Simulation summary

* interstitial O near the interface of monoclinic HfO2(001) on amorphous SiO2, 5.2 Å into the amorphous SiO2 from interface 2, bonded to 1 O + 2 Si at charge +1, bonded to 2 Si at charge -2: DFT-r2SCAN (remark: one site in one model; the same calculation in HSE06 missed its lab check) U_eff = E(q+1) + E(q−1) − 2E(q) at q = 0 3.00 eV
* Si(001)-(2×1) surface terminated with hydrogen except at the reaction site, band of the Si-Cl stretch of Cl bonded to Si (one mode per cell) at the reacting site before the step Cl* + H* → HCl(g) (with both atoms from the first of two neighbouring top atoms that aren't dimerised (SiH-Cl and SiH-H); each site atom also has an outer H), 2.4 nm² cell: r2SCAN+rVV10 (remark: not checked against measurements) IR intensity per cell with the field normal to the surface 25 km/mol
* OH-terminated α-cristobalite SiO2(101) with 4.9 single Si-OH groups per nm², band of the Si-O stretch of OH bonded to Si (mixed with the bend of OH bonded to Si; motion of the slab's own bonds; 8 modes per cell) at the reacting site before the step O-H* + HfBr4 → O-HfBr3* + HBr, 1.6 nm² cell: rev-vdW-DF2 (remark: such values missed their lab check in r2SCAN+rVV10) intensity-weighted mean harmonic frequency 899 cm⁻¹
* glassy GeO2, one He atom, at one cell's bottleneck, in a ring of 7 Ge and 7 O atoms, centred 2.27 Å from the nearest atom of the undisturbed glass, closest contact He to O 2.55 Å: transition-state theory on r2SCAN+rVV10 (remark: not checked against measurements; a learned potential made the glass; uncertain by an order of magnitude or more; a real film may be far more permeable) log10 of that cell's dilute-gas permeability in mol/(m s Pa) at 25 °C -15.3, log10 of that cell's dilute-gas permeability in mol/(m s Pa) at 200 °C -14.4, log10 of that cell's dilute-gas permeability in mol/(m s Pa) at 400 °C -13.9